DFT results

DFT (r2SCAN) predicts that the recoil ejection of HfF3 from the surface of reconstructed bare monoclinic HfO2(001) with O then replaced by 2 F at 2.8 per nm² (outward-normal kick to the whole HfF3 group incl. shared ligands, 4 Hf-O and 3 F-Hf bonds to the surface, Hf 1.60 Å below the highest atom, 1.06 nm² cell, 0 K) (remark: on a coarse k-mesh that may miss the band edges) has a theoretical E_g (slab, before recoil) of 4.29 eV.